The Cl(O)–C(O) complex in alpha-Al2O3 (charge +1) was studied in r2SCAN meta-GGA, where its Bader partial charge q on one aluminum atom lying 1.8 Å from the defect center equals 2.46 e, its Bader partial charge q on one aluminum atom lying 2.3 Å from the defect center equals 2.48 e, its Bader partial charge q on one aluminum atom lying 2.4 Å from the defect center equals 2.47 e, its Bader partial charge q on one oxygen atom lying 2.4 Å from the defect center equals -1.65 e, its ⟨q_Bader⟩ over 2 O atoms at 2.5 Å from the defect centre equals -1.67 e and its Bader partial charge q on one oxygen atom lying 2.6 Å from the defect center equals -1.67 e.